Task: estimate the PET-MAD result for a TiV5W3Ag(001) slab (P4/nmm).
Answer: ΔE_ads of undissociated H2O (relaxed and computed with an ML potential) -0.38 eV